Simulation summary

r2SCAN gives substitutional O on the N site (site 7 of 8) in Sc5In2GaN8 in Cm, monoclinic (sublattice concentration 1/32) a unit-cell parameter a of 20.74 Å, a unit cell dimension b of 3.196 Å, a lattice constant c of 5.550 Å, an average bond length at the dopant site (6 nearest neighbors) of 2.316 Å and a change in cell volume per atom of -0.080 %.

r2SCAN gives substitutional Nb on the In site in tetragonal AgInSe2 (sublattice concentration 1/8) a unit-cell parameter a of 6.136 Å, a lattice constant c of 11.88 Å, an average bond length at the dopant site (4 nearest neighbors) of 2.533 Å and a change in cell volume per atom of -0.392 %.

r2SCAN predicts that substitutional Mo on the Ti site (14-fold site) in Ti3MnRh2 in P4/mmm, tetragonal (sublattice concentration 1/12) has a unit-cell parameter a of 3.052 Å, a lattice constant c of 9.102 Å, an average bond length at the dopant site (14 nearest neighbors) of 2.811 Å and a change in cell volume per atom of 0.174 %.

r2SCAN predicts that substitutional Pb in fcc Rh (sublattice concentration 1/27) has a unit-cell parameter a of 3.828 Å, an average bond length at the dopant site (12 nearest neighbors) of 2.754 Å and a change in cell volume per atom of 2.251 %.

r2SCAN predicts that KNa2Au3P2 in R-3m, rhombohedral has a unit-cell parameter a of 5.890 Å and a lattice constant c of 18.71 Å.

PBEsol predicts that Na4Ag2SbBi in Amm2, orthorhombic has a unit-cell parameter a of 5.740 Å, a unit cell dimension b of 9.310 Å, a lattice constant c of 7.831 Å, a crystallographic density Dx of 5.066 g cm⁻³, a mean nearest-neighbour distance of 2.948 Å and a Na–neighbour distance averaged over the 15 closest atoms of 3.551 Å.

PBEsol predicts that LaAg5Zn7 in C2, monoclinic has a unit-cell parameter a of 10.62 Å, a unit cell dimension b of 8.968 Å, a lattice constant c of 5.435 Å, a crystallographic density Dx of 8.467 g cm⁻³, a mean nearest-neighbour distance of 2.661 Å and a cell angle beta (conventional cell) of 120.6 degrees.

r2SCAN gives substitutional S on the Te site (site 6 of 6) in Be2HgZn3Te6 in Cm, monoclinic (sublattice concentration 1/18) a unit-cell parameter a of 15.85 Å, a unit cell dimension b of 4.204 Å, a lattice constant c of 10.08 Å, an average bond length at the dopant site (4 nearest neighbors) of 2.322 Å and a change in cell volume per atom of -2.026 %.

r2SCAN gives substitutional Ca on the Nb site in Nb3Al2C in P4132, cubic (sublattice concentration 1/12) a unit-cell parameter a of 7.156 Å, an average bond length at the dopant site (2 nearest neighbors) of 2.378 Å and a change in cell volume per atom of 2.583 %.

PBEsol gives substitutional Sc on the Ni site in Cu3Au-type PtNi3 (sublattice concentration 1/24) a unit-cell parameter a of 3.622 Å, an average bond length at the dopant site (12 nearest neighbors) of 2.617 Å and a change in cell volume per atom of 1.801 %.

r2SCAN predicts that substitutional Cd on the Au site (next to 2 In, 2 Sb and 2 Sn) in Au4InSnSb2 in I4/mmm, tetragonal (sublattice concentration 1/16) has a unit-cell parameter a of 5.700 Å, a lattice constant c of 11.50 Å, an average bond length at the dopant site (6 nearest neighbors) of 2.984 Å and a change in cell volume per atom of 1.075 %.

r2SCAN predicts that RhCo2Ni in I4/mmm, tetragonal has a unit-cell parameter a of 3.624 Å, a lattice constant c of 7.165 Å, a crystallographic density Dx of 9.864 g cm⁻³, a mean nearest-neighbour distance of 2.548 Å and a minimum interatomic distance of 2.548 Å.